According to rVV10, NbWS3Se in P3m1 has a DOS within ~0.2 eV of EF of 0.496 states/eV per atom, an isotropic shear modulus μ (Hill approximation) of 28.73 GPa, a Young's modulus (Voigt–Reuss–Hill average) of 73.30 GPa, a c11 of 180.3 GPa, a c12 of 54.42 GPa and a c13 of 12.25 GPa.
At the r2SCAN+SOC level, Sc₂PdCuAl₄ in #38 (using the Y₂PdCuAl₄ cell parameters) shows a DOS within ~0.2 eV of EF of 0.319 states/eV per atom.
At the TASK level, SrAs₂ in #11 shows a DOS within ~0.2 eV of EF of 0.029 states/eV per atom.
According to HSE06, Hf₂Ga in #139 has a DOS within ~0.2 eV of EF of 0.287 states/eV per atom and a mean Fermi speed of 7.557 10⁵ m/s.
At the BEEF-vdW level, SrMgIn₂Al in #119 shows a DOS within ~0.2 eV of EF of 0.276 states/eV per atom, a directionally averaged bare plasma frequency of 4.189 eV, an in-plane Drude plasma frequency of 4.729 eV, an intraband plasma frequency ωp (E ∥ c) of 2.813 eV, a mean ρ0 × λ over crystal directions of 23.51 10⁻¹⁶ Ω m² and a product of resistivity and electron mean free path in the ab plane of 18.78 10⁻¹⁶ Ω m².
At the WC level, Sc₂AlHg in #225 shows a DOS within ~0.2 eV of EF of 0.872 states/eV per atom and a mean Fermi speed of 2.693 10⁵ m/s.
According to mBEEF, RuPtAl₂ in #47 has a DOS within ~0.2 eV of EF of 0.207 states/eV per atom and a mean Fermi speed of 7.838 10⁵ m/s.
At the r²SCAN level, Ca2N2F in C2/c (+2% biaxial strain in the (001) plane) shows a DOS within ~0.2 eV of EF of 0.260 states/eV per atom, a total energy per atom referenced to zero strain of 4.509 meV/atom and a mean in-plane stress σ∥ (positive = tensile) of 2.362 GPa.
At the LDA level, VIr in Pmma (on the lattice of CrIr) shows a DOS within ~0.2 eV of EF of 1.220 states/eV per atom and a mean Fermi speed of 3.063 10⁵ m/s.
At the r²SCAN level, ZrGaAl₂ in #139 (at 10 GPa) shows a DOS within ~0.2 eV of EF of 0.276 states/eV per atom and a mean Fermi speed of 7.325 10⁵ m/s.
At the LDA level, Ti₆GeSi₂ in #189 shows a DOS within ~0.2 eV of EF of 0.611 states/eV per atom.
At the LDA level, niobium(II) oxide (NbO) in #221 (+1% uniaxial deformation along [111], cell otherwise fixed) shows a DOS within ~0.2 eV of EF of 0.401 states/eV per atom, a total energy per atom referenced to zero strain of 1.453 meV/atom and a longitudinal stress in uniaxial tension (+) or compression (−) of 4.148 GPa.
According to r2SCAN+SOC, RhPt₂Sn in #123 (+2.4% uniaxial deformation along [110], cell otherwise fixed) has a DOS within ~0.2 eV of EF of 0.610 states/eV per atom, a mean Fermi speed of 2.937 10⁵ m/s, a total energy per atom referenced to zero strain of 9.426 meV/atom and a longitudinal stress in uniaxial tension (+) or compression (−) of 7.478 GPa.
At the WC level, Ca₂ZnNSb in #123 shows a DOS within ~0.2 eV of EF of 0.115 states/eV per atom.
According to SCAN, W2IrCu in I4/mmm has a DOS within ~0.2 eV of EF of 1.002 states/eV per atom and a mean Fermi speed of 3.273 10⁵ m/s.
At the PBEsol level, Mg₂LaZn₂ in #139 (biaxial ε∥ = -2%, (110) plane) shows a DOS within ~0.2 eV of EF of 0.882 states/eV per atom, a total energy per atom referenced to zero strain of 5.859 meV/atom and a mean in-plane stress σ∥ (positive = tensile) of -2.065 GPa.
At the revTPSS level, 1T-PdSe2 in P-3m1 (+0.75% shear strain between [0001] and [1-100]) shows a DOS within ~0.2 eV of EF of 0.398 states/eV per atom, a mean Fermi speed of 5.463 10⁵ m/s, a total energy per atom referenced to zero strain of 0.084 meV/atom and a shear stress of 0.148 GPa.
At the EV93 level, Na2Fe2OTe2 in I4/mmm shows a DOS within ~0.2 eV of EF of 0.398 states/eV per atom, a spin polarisation near the Fermi level of -67.79 % and a largest single-site spin moment (m_max) of 3.440 μ_B.
At the PBEsol level, TiV₅C₃ in #146 shows a DOS within ~0.2 eV of EF of 0.792 states/eV per atom.
At the PBEsol level, LaInC in #129 (remark: doubtful) shows a DOS within ~0.2 eV of EF of 0.540 states/eV per atom.
At the WC level, CaLa₂Se₃ in #164 shows a DOS within ~0.2 eV of EF of 0.472 states/eV per atom.
At the HSE06+D3(BJ) level, Zr₂SiAsTe₂ in #115 (using the Zr₂GeAsTe₂ cell parameters) shows a DOS within ~0.2 eV of EF of 0.222 states/eV per atom.
According to rMS-RPBEl, Mo₃Cr in #71 (+2% biaxial strain in (001), no Poisson relaxation) has a DOS within ~0.2 eV of EF of 0.654 states/eV per atom and a mean Fermi speed of 6.047 10⁵ m/s.
According to PBEsol, Sc₄IrAu in #123 (using the Ti₄IrAu cell parameters) has a DOS within ~0.2 eV of EF of 0.616 states/eV per atom, a spin polarisation near the Fermi level of -9.13 % and a largest single-site spin moment (m_max) of 0.573 μ_B.